First-principles data

GeIrO₃ (space group Pm, No. 6) by r2SCAN meta-GGA -> E_hull (compound itself excluded from the hull) 85 meV atom⁻¹, total density of states (TDOS) at EF 0.24 per eV per atom
NaBi2InSe4 (space group R-3m) by r²SCAN+rVV10 (remark: with spin-orbit coupling) -> E_hull (compound itself excluded from the hull) 60 meV atom⁻¹
Mg3Au2Al5 (space group P-1) by r2SCAN meta-GGA -> E_hull (compound itself excluded from the hull) 26 meV atom⁻¹, cohesive energy per atom 3.29 eV per atom, total density of states (TDOS) at EF 0.23 per eV per atom
Nb7Ge3 (space group Pnma) by r2SCAN meta-GGA -> E_hull (compound itself excluded from the hull) -7 meV atom⁻¹, total density of states (TDOS) at EF 0.30 per eV per atom
Ti3Ru2Ir3Si2O20 (space group Cmm2) by r²SCAN+U -> E_hull (compound itself excluded from the hull) 67 meV atom⁻¹, total density of states (TDOS) at EF 0.16 per eV per atom
CuNi₂CrO₆ (space group P2₁/m, No. 11) by r²SCAN+U -> E_hull (compound itself excluded from the hull) 50 meV atom⁻¹, total density of states (TDOS) at EF 0.10 per eV per atom
Zr₂VAl₃ (space group P6₃/mmc, No. 194) by r2SCAN meta-GGA -> E_hull (compound itself excluded from the hull) 23 meV atom⁻¹, total density of states (TDOS) at EF 0.21 per eV per atom
Ni₅SiB₂ (space group I4/mcm, No. 140) by r2SCAN meta-GGA -> E_hull (compound itself excluded from the hull) 31 meV atom⁻¹, total density of states (TDOS) at EF 0.45 per eV per atom
AgSi₃As₅ (space group P2₁/c, No. 14) by r²SCAN+rVV10 -> E_hull (compound itself excluded from the hull) 55 meV atom⁻¹, cohesive energy per atom 3.70 eV per atom, total density of states (TDOS) at EF 0.08 per eV per atom
MoBe₃ (space group Pm3̄m, No. 221) by r2SCAN meta-GGA -> E_hull (compound itself excluded from the hull) 42 meV atom⁻¹, total density of states (TDOS) at EF 0.18 per eV per atom
SnBi₂ (space group R3̄m, No. 166) by r²SCAN+rVV10 (remark: with spin-orbit coupling) -> E_hull (compound itself excluded from the hull) 59 meV atom⁻¹
Y2BiNiO6 (space group P1) by r²SCAN+U+rVV10 -> E_hull (compound itself excluded from the hull) 77 meV atom⁻¹